With r2SCAN ΔSCF on r2SCAN+rVV10 geometries, we obtain for an F atom (bonded to Cl) of intact adsorbed ClF3 on bare anatase TiO2(101) (coverage 0.86 per nm²) (remark: not checked against measurements; at best metastable, as a reacted form is lower) an initial-state part of the F 1s shift (relative to F bonded to Cl in gaseous ClF3, 1.61 Å from its heavy neighbour) of -1.34 eV. With r2SCAN ΔSCF on r2SCAN+rVV10 geometries, we obtain for an F atom (in F4Mo; bonded to Mo; F-Mo 1.83 Å; one of 2 alike) of reacted MoF6 (split into F3Mo (on N) and 3 × F (on Si)) on β-Si$_{3}$N$_{4}$ (0001) surface without adsorbates (at a coverage of 0.67/nm²) (remark: not checked against measurements; the surface is metastable, as it has a lower form; other products may be lower) an initial-state term of ΔE$_{B}$(F 1s) relative to F attached to Mo in MoF$_{6}$ gas of -0.17 eV.